Q: What does DFT (r2SCAN) give for an In atom (bonded to 5 O at 2.05 to 2.18 Å) in a-InGaZnO (In:Ga:Zn = 1:3:2) (pristine structure from quench run 2) (remark: such values missed their lab check, which had only other elements; a learned potential made the glass)?
A: The nuclear quadrupole interaction constant C_Q(¹¹⁵In) is 181 MHz and the asymmetry parameter η of the electric field gradient tensor is 0.48.

Q: What does LAK on r²SCAN geometries give for an In atom (bonded to 6 O; 3.69 Å from the defect) at an O vacancy holding one H (charge -1; as H on metal; the missing O was bonded to 1 In, 1 Ga and 2 Zn; nearest metals Ga at 1.7 Å, Zn at 1.9 Å, In at 2.4 Å, Zn at 2.5 Å and Ga at 3.5 Å) in InGaZnO4 (amorphous, quench rate = 3 K/ps) (remark: such values missed their lab check, which had only other elements; a learned potential made the glass; it may ionize in a larger cell; metals trap two of the electrons, and in HSE06 such forms are almost never as stable as charge +1)?
A: The nuclear quadrupole interaction constant C_Q(¹¹⁵In) is -149 MHz.

Q: What does HSE06 on r²SCAN geometries give for an In atom (bonded to 5 O at 1.99 to 2.23 Å) in amorphous InZnO_x (In/Zn = 1/1) (pristine structure from quench run 3) (remark: such values missed their lab check, which had only other elements; a learned potential made the glass)?
A: The nuclear quadrupole interaction constant C_Q(¹¹⁵In) is -152 MHz.

Q: What does DFT (r2SCAN) give for an In atom (bonded to 6 O; 3.72 Å from the defect) at an O vacancy (charge 0; the missing O was bonded to 2 In, 1 Ga and 1 Zn; nearest metals In at 1.6 Å, In at 2.0 Å, Zn at 2.5 Å, Ga at 2.8 Å and Zn at 3.6 Å) in a-InGaZnO (In:Ga:Zn = 5:1:3) (remark: such values missed their lab check, which had only other elements; a learned potential made the glass)?
A: The nuclear quadrupole interaction constant C_Q(¹¹⁵In) is 189 MHz and the asymmetry parameter η of the electric field gradient tensor is 0.30.

Task: estimate the LAK on r²SCAN geometries result for an In atom (bonded to 6 O; 2.82 Å from the defect) at interstitial H (charge -1; as a hydroxyl; nearest metals In at 2.7 Å, In at 2.8 Å, In at 2.9 Å, In at 3.0 Å and In at 3.1 Å) in In2O3 (amorphous) (remark: such values missed their lab check, which had only other elements; a learned potential made the glass; it may ionize in a larger cell; metals trap two of the electrons, and in HSE06 such forms are almost never as stable as charge +1).
Answer: nuclear quadrupole interaction constant C_Q(¹¹⁵In) -288 MHz

Q: What does HSE06 on r²SCAN geometries give for an In atom (bonded to 5 O and 1 H; to 6 O without the defect; 2.32 Å from the defect) at interstitial H (charge -1; as H on metal; nearest metals Zn at 1.7 Å, In at 2.3 Å, In at 2.4 Å, In at 2.5 Å and In at 3.0 Å) in a-InGaZnO (In:Ga:Zn = 4:1:1) (remark: such values missed their lab check, which had only other elements; a learned potential made the glass; usually not the lowest form at this charge; includes a lasting rearrangement of the glass)?
A: The nuclear quadrupole interaction constant C_Q(¹¹⁵In) is 205 MHz.

Task: estimate the LAK on r²SCAN geometries result for an In atom (bonded to 6 O at 2.08 to 2.29 Å) in amorphous InGaO_x (In/Ga = 2/1) (pristine structure from quench run 2) (remark: such values missed their lab check, which had only other elements; a learned potential made the glass).
Answer: nuclear quadrupole interaction constant C_Q(¹¹⁵In) 195 MHz

Q: What does HSE06 on r²SCAN geometries give for an In atom (bonded to 6 O at 2.11 to 2.31 Å) in amorphous InZnO_x (In/Zn = 2/1) (pristine structure from quench run 1) (remark: such values missed their lab check, which had only other elements; a learned potential made the glass)?
A: The nuclear quadrupole interaction constant C_Q(¹¹⁵In) is 245 MHz.

Q: What does DFT (r2SCAN) give for an In atom (bonded to 5 O; 3.93 Å from the defect) at an O vacancy holding one H (charge -1; as H on metal; the missing O was bonded to 2 In and 2 Zn; nearest metals Zn at 1.8 Å, Zn at 1.9 Å, In at 2.1 Å, In at 2.5 Å and Zn at 3.6 Å) in a-InGaZnO (In:Ga:Zn = 4:2:3) (remark: such values missed their lab check, which had only other elements; a learned potential made the glass; it may ionize in a larger cell; metals trap two of the electrons, and in HSE06 such forms are almost never as stable as charge +1)?
A: The nuclear quadrupole interaction constant C_Q(¹¹⁵In) is 190 MHz and the asymmetry parameter η of the electric field gradient tensor is 0.88.

Task: estimate the HSE06 on r²SCAN geometries result for an In atom (bonded to 6 O; 2.79 Å from the defect) at interstitial H (charge -1; as H on metal; nearest metals In at 1.9 Å, In at 2.0 Å, In at 2.8 Å, In at 3.1 Å and In at 3.4 Å) in amorphous In-Ga-Zn oxide (In:Ga:Zn = 2:2:1) (remark: such values missed their lab check, which had only other elements; a learned potential made the glass; usually not the lowest form at this charge).
Answer: nuclear quadrupole interaction constant C_Q(¹¹⁵In) 103 MHz

Task: estimate the LAK on r²SCAN geometries result for an In atom (bonded to 6 O; 2.65 Å from the defect) at interstitial H (charge +1; as a hydroxyl; nearest metals In at 2.6 Å, In at 2.7 Å, Ga at 2.9 Å, In at 3.0 Å and Ga at 3.1 Å) in a-InGaZnO (In:Ga:Zn = 3:1:2) (remark: such values missed their lab check, which had only other elements; a learned potential made the glass).
Answer: nuclear quadrupole interaction constant C_Q(¹¹⁵In) -95 MHz

Q: What does DFT (r2SCAN) give for an In atom (bonded to 6 O; 2.07 Å from the defect) at an O vacancy (charge +2; the missing O was bonded to 4 In; nearest metals In at 2.1 Å, In at 2.2 Å, In at 2.5 Å, In at 2.7 Å and Ga at 3.7 Å) in amorphous InGaO_x (In/Ga = 1/1) (remark: such values missed their lab check, which had only other elements; a learned potential made the glass)?
A: The nuclear quadrupole interaction constant C_Q(¹¹⁵In) is 104 MHz and the asymmetry parameter η of the electric field gradient tensor is 0.61.

Q: What does LAK on r²SCAN geometries give for an In atom (bonded to 5 O at 2.11 to 2.23 Å) in a-InGaZnO (In:Ga:Zn = 3:1:1) (pristine structure from quench run 3) (remark: such values missed their lab check, which had only other elements; a learned potential made the glass)?
A: The nuclear quadrupole interaction constant C_Q(¹¹⁵In) is 181 MHz.

Task: estimate the LAK on r²SCAN geometries result for an In atom (neighbours O at 2.05, 2.15, 2.16 and 2.18 Å; H at 1.84 Å; nearest metal In at 3.21 Å; 1.84 Å from the defect) at interstitial H (charge -1; as H on metal; nearest metals In at 1.8 Å, In at 1.9 Å, Ga at 3.1 Å, Ga at 3.3 Å and In at 3.3 Å) in amorphous In-Ga-Zn oxide (In:Ga:Zn = 10:1:1) (remark: such values missed their lab check, which had only other elements; a learned potential made the glass; usually not the lowest form at this charge; includes a lasting rearrangement of the glass).
Answer: nuclear quadrupole interaction constant C_Q(¹¹⁵In) 207 MHz and asymmetry parameter η of the electric field gradient tensor 0.80

Task: estimate the LAK on r²SCAN geometries result for an In atom (bonded to 5 O at 2.10 to 2.20 Å) in a-InGaZnO (In:Ga:Zn = 2:1:3) (pristine structure from quench run 2) (remark: such values missed their lab check, which had only other elements; a learned potential made the glass).
Answer: nuclear quadrupole interaction constant C_Q(¹¹⁵In) 237 MHz

Task: estimate the DFT (r2SCAN) result for an In atom (bonded to 5 O at 2.05 to 2.44 Å) in a-InGaZnO (In:Ga:Zn = 1:3:6) (pristine structure from quench run 3) (remark: such values missed their lab check, which had only other elements; a learned potential made the glass).
Answer: nuclear quadrupole interaction constant C_Q(¹¹⁵In) -374 MHz and asymmetry parameter η of the electric field gradient tensor 0.41

Task: estimate the DFT (r2SCAN) result for an In atom (bonded to 5 O; 3.26 Å from the defect) at interstitial H (charge -1; as H on metal; nearest metals Ga at 1.6 Å, Ga at 2.9 Å, Ga at 3.1 Å, In at 3.2 Å and In at 3.2 Å) in a-InGaZnO (In:Ga:Zn = 1:4:1) (remark: such values missed their lab check, which had only other elements; a learned potential made the glass; usually not the lowest form at this charge; includes a lasting rearrangement of the glass).
Answer: nuclear quadrupole interaction constant C_Q(¹¹⁵In) 148 MHz and asymmetry parameter η of the electric field gradient tensor 0.55

Task: estimate the DFT (r2SCAN) result for an In atom (bonded to 6 O; 3.76 Å from the defect) at interstitial H (charge -1; as a hydroxyl; nearest metals Zn at 2.1 Å, In at 2.5 Å, In at 2.5 Å, In at 2.6 Å and In at 3.2 Å) in amorphous InZnO_x (In/Zn = 5/1) (remark: such values missed their lab check, which had only other elements; a learned potential made the glass; it may ionize in a larger cell; metals trap two of the electrons, and in HSE06 such forms are almost never as stable as charge +1).
Answer: nuclear quadrupole interaction constant C_Q(¹¹⁵In) -189 MHz and asymmetry parameter η of the electric field gradient tensor 0.36

Task: estimate the LAK on r²SCAN geometries result for an In atom (bonded to 6 O; 3.90 Å from the defect) at an O vacancy holding one H (charge +1; as H on metal; the missing O was bonded to 1 In and 2 Zn; nearest metals Zn at 1.8 Å, In at 2.0 Å, Zn at 3.0 Å, Zn at 3.1 Å and Ga at 3.1 Å) in a-InGaZnO (In:Ga:Zn = 1:1:4) (remark: such values missed their lab check, which had only other elements; a learned potential made the glass).
Answer: nuclear quadrupole interaction constant C_Q(¹¹⁵In) 138 MHz

Q: What does r²SCAN with semicore states give for an In atom (bonded to 5 O at 2.05 to 2.17 Å) in a-InGaZnO (In:Ga:Zn = 2:1:1) (pristine structure from quench run 2) (remark: such values missed their lab check, which had only other elements; a learned potential made the glass; the sign means little, as η is near 1)?
A: The nuclear quadrupole interaction constant C_Q(¹¹⁵In) is 189 MHz.

Q: What does DFT (r2SCAN) give for an In atom (bonded to 6 O at 2.10 to 2.28 Å) in a-InGaZnO (In:Ga:Zn = 1:1:2) (pristine structure from quench run 3) (remark: such values missed their lab check, which had only other elements; a learned potential made the glass)?
A: The nuclear quadrupole interaction constant C_Q(¹¹⁵In) is -128 MHz and the asymmetry parameter η of the electric field gradient tensor is 0.87.

Task: estimate the LAK on r²SCAN geometries result for an In atom (bonded to 5 O; 3.69 Å from the defect) (the higher in coupling of 2 such) at an O vacancy holding one H (charge -1; as H on metal; the missing O was bonded to 1 In and 3 Zn; nearest metals Zn at 1.5 Å, Zn at 1.7 Å, Zn at 1.8 Å, Zn at 2.6 Å and Zn at 2.9 Å) in amorphous InZnO_x (In/Zn = 1/3) (remark: such values missed their lab check, which had only other elements; a learned potential made the glass; metals trap two of the electrons, and in HSE06 such forms are almost never as stable as charge +1).
Answer: nuclear quadrupole interaction constant C_Q(¹¹⁵In) 273 MHz

Task: estimate the LAK on r²SCAN geometries result for an In atom (bonded to 6 O; 3.70 Å from the defect) at an O vacancy holding one H (charge +1; as H on metal; the missing O was bonded to 2 In and 1 Zn; nearest metals In at 1.9 Å, Zn at 2.3 Å, In at 2.6 Å, Ga at 2.9 Å and Ga at 3.3 Å) in a-InGaZnO (In:Ga:Zn = 3:2:1) (remark: such values missed their lab check, which had only other elements; a learned potential made the glass; includes a lasting rearrangement of the glass; the sign means little, as η is near 1).
Answer: nuclear quadrupole interaction constant C_Q(¹¹⁵In) -157 MHz